Computed values

With the learned potential PET-MAD (on structures that it relaxed and DFT didn't), we obtain for Ag1 Ge1 In1 S4 [I-4, no. 82] (ion: Ag, by: vacancy) a silver vacancy migration energy E<sub>m</sub> (machine-learning interatomic potential) of 0.50 eV.